DFT results

Crystal; Symmetry; System; Method; Result
rhombohedral BiInTe₃; R3m; -; HSE06+D3; "theoretical min. direct gap 1.254 eV; direction-averaged hole mass m_h (harmonic mean) 0.408 m₀"
trigonal BaSr₂Ti₃O₉; P-3m1; uniaxial strain ∥ [11-20]: +2.4%; DFT-r2SCAN; theoretical min. direct gap 2.375 eV
rhombohedral Cs₂Rb₂KCuSb₂; R-3m; ε_biax = +2% in the (10-10) plane, all other strains zero; GW (G0W0@r²SCAN); theoretical min. direct gap 1.513 eV
monoclinic C₁₂H₆N₂O₂S; P2₁/c; -; PBE0; theoretical min. direct gap 4.086 eV